According to DD-PBE0 + transition-state theory with r2SCAN prefactors, H_i in low-density a-InGaZnO4 (ρ = 5.24 g/cm³) (simulation cell of 168 atoms, sample ID 2) (remark: a learned potential made the glass; the activation energy is too high, to judge by measurements) has a lg(D0 / cm² s⁻¹), charge state +1, Arrhenius fit over 100–400 °C of -2.4.
At the HSE06 (relaxed in HSE06) + transition-state theory with r2SCAN prefactors level, hydrogen interstitial (H_i) in a-In-Ga-Zn-O with In:Ga:Zn = 3:1:1 (simulation cell of 168 atoms, sample ID 6) (remark: a learned potential made the glass; the activation energy is too high, to judge by measurements) shows a lg(D0 / cm² s⁻¹), charge state +1, Arrhenius fit over 100–400 °C of -2.1.
According to HISS + transition-state theory with r2SCAN prefactors, hydrogen interstitial (H_i) in a-In-Ga-Zn-O with In:Ga:Zn = 1:4:1 (simulation cell of 174 atoms, sample ID 2) (remark: a learned potential made the glass; the activation energy is too high, to judge by measurements) has a lg(D0 / cm² s⁻¹), charge state +1, Arrhenius fit over 100–400 °C of -1.5.